First-principles data

Cd3PbS2Se2 in Pm by PBE -> conduction-band effective mass 0.18 m₀
hexagonal ordered Ta<sub>0.5</sub>Nb<sub>0.5</sub>N in P-6, no. 174 by PBE (remark: doubtful: it includes the strain energy of another functional's geometry) -> enthalpy of formation -1.24 eV atom⁻¹
Zn6Te5O in P31m by PBEsol -> enthalpy of formation -0.50 eV atom⁻¹
rhombohedral CsGeCl<sub>3</sub>, ε<sub>biax</sub> = +1.5% in the (0001) plane, all other strains zero by PBE (remark: doubtful) -> direction-averaged optical dielectric constant 3.488, static refractive index n(0) averaged over directions 1.868
cubic Mg<sub>3</sub>Ni<sub>3</sub>As<sub>4</sub> in P-43m, no. 215 by PET-OMat-S (machine-learned potential) -> volume per atom 18.7 Å³/atom
trigonal NbW<sub>2</sub>TiSe<sub>8</sub> in P3m1, no. 156 by r²SCAN (remark: doubtful: it includes the strain energy of another functional's geometry) -> enthalpy of formation -0.81 eV atom⁻¹
tetragonal NbAg in P4/nmm, no. 129, +1% (001) biaxial strain by PBE -> volume per atom 18.5 Å³/atom
TaVS2 in R-3m by LDA -> volume per atom 14.0 Å³/atom
triclinic H<sub>12</sub>CuSnN<sub>2</sub>O<sub>6</sub> in P-1, no. 2, -1.5% (100) biaxial strain by r2SCAN+D3(BJ) -> hole effective mass (harmonic mean over directions) 2.467 m₀, highest spin magnetic moment among all atomic sites 0.647 Bohr magnetons, strain energy per atom 1.560 meV/atom, average in-plane stress (σ<sub>xx</sub> + σ<sub>yy</sub>)/2 (tensile > 0) -1.700 GPa
WS3 in Pm-3m by RPBE -> electronic density of states at the Fermi level N(E<sub>F</sub>) 0.631 states/eV per atom
rhombohedral RbLaS2 in R-3m by r²SCAN (remark: without LO-TO splitting) -> top zone-centre optical mode 243 cm^-1
tetragonal Ba<sub>2</sub>TiSnO<sub>6</sub> in P4/mmm, no. 123 by rSCAN -> calculated min. direct gap 3.181 eV
orthorhombic ordered Si<sub>0.125</sub>Ge<sub>0.875</sub> in Pmm2, no. 25 by r²SCAN -> volume per atom 22.5 Å³/atom
hexagonal Nb<sub>3</sub>AlC<sub>2</sub> in P6<sub>3</sub>/mmc, no. 194 by PBE -> enthalpy of formation -0.63 eV atom⁻¹
rhombohedral Au<sub>3</sub>AsS<sub>3</sub> in R3c, no. 161 by PBEsol -> elastic Debye temperature θ<sub>D</sub> 139.6 K
GeBiSbS<sub>4</sub>, two-dimensional crystal, uniaxial strain ε<sub>yy</sub> = +1%, y in-plane and ⊥ shortest lattice vector by rev-vdW-DF2 -> strain energy per atom 0.434 meV/atom, uniaxial stress (tension positive) 0.829 N/m